| crystal | space group | system | theory | result |
|---|---|---|---|---|
| Al3Sc | Pm-3m | randomly placed Ga atoms on Al sites, 5.8 per 100 lattice sites, or 8% of the Al sites | GGA-PBEsol | closest Ga···Ga contact 2.90 Å; minimum Ga–Sc nearest-neighbor distance 2.84 Å; minimum Ga–Al nearest-neighbor distance 2.86 Å; closest Sc···Sc contact 4.01 Å; minimum Sc–Al nearest-neighbor distance 2.86 Å; closest Al···Al contact 2.85 Å |
| molybdenum | #229 | Ga randomly substituted for Mo, 12.0 per 100 lattice sites | GGA-PBEsol | closest Ga···Ga contact 2.70 Å; minimum Ga–Mo nearest-neighbor distance 2.65 Å; closest Mo···Mo contact 2.59 Å |